crystal  case  functional  remark  O 1s binding energy shift without final-state effects, relative to the O average in the defect-free film [eV]  O 1s binding energy shift in the initial-state approximation, relative to the same atom without the defect [eV]
amorphous phase of InGaZnO$_{4}$ (270 K/ps quench)  O atom (bonded to 1 In, 1 Ga and 2 Zn; 3.64 Å from the defect) at interstitial H (charge -1; as a hydroxyl; nearest metals Ga at 2.4 Å, In at 2.6 Å, In at 2.6 Å, Zn at 3.0 Å and Ga at 3.2 Å)  DFT-r2SCAN  not checked against measurements; a learned potential made the glass; it may ionize in a larger cell; metals trap two of the electrons, and in HSE06 such forms are almost never as stable as charge +1; includes a lasting rearrangement of the glass; without the cell's charged background, about 0.2 eV higher per unit of positive charge; with the core hole its sign may differ  0.12  0.16